First-principles data

formula; case; theory; remark; result
interstitial O near the amorphous Al₂O₃/β-Ga₂O₃(2̄01) interface; 4.2 Å into the β-Ga2O3 from interface 1, bonded to 2 O at charge +2, bonded to 3 Ga at charge -2; r²SCAN; "one site in one model; its depth differs with its charge; the same calculation in HSE06 missed its lab check"; effective correlation energy U (charge 0) 1.69 eV
missing C atom near the SiO₂/4H-SiC(11̄00) interface; 4H-SiC, 0.2 Å in from interface 2, bonding 1 O + 3 Si; TASK; "one site in one model; the defect moves or rebonds away from this site; includes a wider rearrangement of the stack; the same calculation in HSE06 missed its lab check"; "effective correlation energy U (charge +1) 0.12 eV; effective correlation energy U (charge 0) 4.08 eV; effective correlation energy U (charge -1) -0.72 eV"
near-interface Ga vacancy in a pseudomorphic Al₀.₅Ga₀.₅N/GaN(0001) heterostructure; 3.5 Å from interface 2 into the Al₀.₅Ga₀.₅N facing the N-polar (0001̄) face of GaN, bonded to 4 N; HISS; "one site in one model; the same calculation in HSE06 missed its lab check"; "effective correlation energy U (charge -1) 0.57 eV; effective correlation energy U (charge -2) 0.42 eV"
amorphous gallium zinc oxide (Ga:Zn = 1:1 in atomic ratio) with interstitial oxygen; site hosting a peroxide anion at net defect charge 0, cation–O distances 1.93 Å (Ga) and 2.02 Å (Zn) for one atom, 1.96 and 1.96 Å (both Zn) for the other; r²SCAN; "a learned potential made the glass; not checked against measurements, and a related check on crystals missed; a single hole may be bound too weakly; one site in one model; may include the glass's own relaxation"; effective correlation energy U 0.02 eV